Simulation summary

Crystal & Space group & Method & Remark & Energy of mixing from CdTe and MgTe in the F-43m structure [meV/atom] \\
\hline
tetragonal MgCdTe$_2$ & P-4m2 & AM05 & doubtful: it includes the strain energy of another functional's geometry & 1.846 \\